* (2×1)-reconstructed Si(100) surface with each dimer atom capped by one H, C atom (in C6H19AlN3; bonded to 3 H and N; C-N 1.48 Å; one of 2 alike) of reacted Al(NMe2)3 (turned into C6H19AlN3 (with H from the slab, on Si)), coverage 0.85 per nm²: PBEsol ΔSCF on r²SCAN+rVV10 geometries (remark: its lab check passed, but had no case like this; other products may be lower) core-level C 1s binding energy (from the vacuum level of the adsorbate-free surface, calibrated to one measured line) 290.84 eV
* zircon (O4SiZr), Ir_Zr: r²SCAN with HSE06 band edges (remark: spin-orbit coupling matters here, and is left out; less sure for a partly filled d or f shell; the host's gap may be too narrow) transition level above valence band (+2/+1) 0.82 eV, transition level below conduction band (+2/+1) 5.63 eV, transition level above valence band (+1/0) 1.93 eV, transition level below conduction band (+1/0) 4.52 eV, transition level above valence band (0/-1) 2.71 eV, transition level below conduction band (0/-1) 3.74 eV
* displacement of H2O from [Al(H2O)6]³⁺ by CH4N2O to form [Al(CH4N2O)(H2O)5]³⁺ in aqueous solution, ligand, in any protonation state: urea: LC-ωPBE-D3(BJ)/SMD//B3LYP-D4 with no outer waters (remark: the same calculation in ωB97M-V/SMD missed its lab check; the method's mean absolute error on like measurements is 8.8 log units) log10 of the binding constant at 25 °C 3.1
* non-crystalline TiSi2O6, reaction Ti-O + H2O → Ti-OH + H-O of one molecule with one Ti-O bond, at one 1.8 Å bond picked as typical, with the attacked Ti bonded to 5 O, and the leaving O to 1 Si and 1 Ti at an angle of 123° to the bond: rev-vdW-DF2 on r²SCAN+rVV10 geometries (remark: barely checked against measurements; a learned potential made the glass; other bonds change too; probably about 0.2 eV too low, to judge by coupled cluster on molecules; the search is unsure in glasses with a metal; includes the molecule's move from another atom, where it may react more easily; the attacked bond doesn't fully break; a higher saddle may lie on the way) activation barrier (from the molecule's lowest state beside the bond) 1.14 eV
* monoclinic HfO2, Ni_Hf, charge -2, spin 1, about C1 symmetry, nucleus: O with 3 Hf at 2.08 to 2.20 Å and 1 Ni at 2.30 Å, 2.3 Å from the atom with the most spin: HSE isotropic ¹⁷O hyperfine coupling a -9.78 MHz, axial ¹⁷O hyperfine coupling b (A∥ = a + 2b) -2.81 MHz, quadrupole coupling eQVzz/h of ¹⁷O 0.41 MHz, field-gradient asymmetry η 0.74, net spin on the atom (in its Voronoi cell) 0.024 electrons, net s spin on the atom (in its PAW sphere) 0.002 electrons
* the reaction Si3H8* → SiH3SiHSiH3* + H* on Ni/Si-terminated NiSi(010) (axes b < a < c): harmonic transition-state theory on rev-vdW-DF2 (remark: this method missed its lab check on barriers; an adsorbate has partly split; further bonds break past the saddle) log10 of the forward rate constant in s⁻¹ (200 °C) 11.5, log10 of the forward rate constant in s⁻¹ (300 °C) 11.7, log10 of the forward rate constant in s⁻¹ (400 °C) 12.0
* polar orthorhombic (Pca21) ZrO2 with Lu on 6.25% of the cation sites and compensating vacancies on 1.56% of the O sites, (001) film at 0% biaxial strain, one quasi-random Zr30Lu2O63 cell: r²SCAN+rVV10 (remark: not checked against measurements) mean static permittivity (at fixed strain) 24.8, static permittivity normal to the film (at fixed strain) 27.4, mean optical permittivity 4.98, static permittivity along the long axis a (at fixed strain) 21.0, static permittivity along b (at fixed strain) 26.1, static permittivity along the polar axis c (at fixed strain) 27.4
* HCHO(ads) on hex. MoSi2(10-11) (Si-term.): optB88-vdW//rev-vdW-DF2 (remark: the same calculation in rev-vdW-DF2 missed its lab check on binding energies) harmonic free energy of adsorption at 10 Pa (200 °C) -0.58 eV, harmonic free energy of adsorption at 10 Pa (300 °C) -0.32 eV, harmonic free energy of adsorption at 10 Pa (400 °C) -0.06 eV